Calculated properties

rev-vdW-DF2 predicts that Cr2 S3 Se1 in P3m1, No. 156 (biaxial ε∥ = -0.5%, (0001) plane) has an electron effective mass m* of 1.31 m_0.
r2SCAN+rVV10 predicts that F3 Ge3 O4 P1 in R3, No. 146 has an electron effective mass m* of 1.09 m_0.
HSE12s predicts that the manganese titanium fluoride MnTiF6 in P-1, No. 2 (remark: doubtful) has an electron effective mass m* of 5.32 m_0.
PBEsol gives the zinc gallium aluminum sulfide ZnGaAlS4 in I-4, No. 82 (biaxial ε∥ = +1.2%, (001) plane) an electron effective mass m* of 0.25 m_0.
HSE06 predicts that Be7 Mg1 S5 Se3 in P3m1, No. 156 has an electron effective mass m* of 0.50 m_0.
r2SCAN predicts that H2 Si1 Sr3 in Cmcm, No. 63 has an electron effective mass m* of 0.26 m_0.
SCAN+rVV10 predicts that Ba2SrCaS4 in P2/m (remark: doubtful) has an electron effective mass m* of 0.44 m_0.
PBEsol gives Ge1 O4 Si1 in P2_1/c, No. 14 an electron effective mass m* of 0.36 m_0.
WC gives CsRbP2O5 in P1 (remark: doubtful) an electron effective mass m* of 3.03 m_0.
MS0 predicts that ZrP2O6Cl2 in P-3m1 (remark: doubtful) has an electron effective mass m* of 1.35 m_0.
r2SCAN gives the cesium copper fluoride CsCuF6 in R-3, No. 148 (biaxial ε∥ = +1.5%, (10-10) plane) (remark: doubtful) an electron effective mass m* of 3.74 m_0.
PBEsol predicts that Au1 H2 Li1 S2 in Pm, No. 6 has an electron effective mass m* of 0.24 m_0.
r2SCAN+rVV10 gives the tin zinc sulfide SnZnS2 in P6_3mc, No. 186 (with the lattice vectors of SnZnSe2) an electron effective mass m* of 0.47 m_0.
TASK predicts that C7H8Cl2O4 in C2, No. 5 (at 4 GPa) (remark: doubtful) has an electron effective mass m* of 4.59 m_0.
r2SCAN+SOC predicts that the cadmium mercury sulfide CdHgS2 in Pna2_1, No. 33 (biaxial ε∥ = -1.5%, (001) plane) has an electron effective mass m* of 0.09 m_0.
r2SCAN gives the barium hafnium selenide Ba2HfSe4 in I4/mmm, No. 139 (remark: doubtful) an electron effective mass m* of 0.24 m_0.
r2SCAN predicts that Sc2S3 in Fddd (+2.4% biaxial strain in the (001) plane, other dimensions held) (remark: doubtful) has an electron effective mass m* of 0.54 m_0.
TASK predicts that CuHgScTe3 in Cm (remark: doubtful) has an electron effective mass m* of 0.62 m_0.
PBEsol+D3(BJ) gives C20H24N4O10 in P-1 (at 1.5 GPa) an electron effective mass m* of 4.40 m_0.
r2SCAN predicts that Cd2 Pb2 S2 Se1 Te1 in Amm2, No. 38 has an electron effective mass m* of 0.40 m_0.
PBEsol gives Mg1 Pb2 Se1 Te2 in I4/mmm, No. 139 an electron effective mass m* of 0.18 m_0.
PBEsol predicts that the chromium indium fluoride CrInF6 in R-3, No. 148 has an electron effective mass m* of 1.95 m_0.
r2SCAN predicts that C2H7N3O2 in P-1, No. 2 has an electron effective mass m* of 3.36 m_0.
PBEsol gives the strontium silver sulfide SrAg2S2 in I4_1/amd, No. 141 an electron effective mass m* of 0.23 m_0.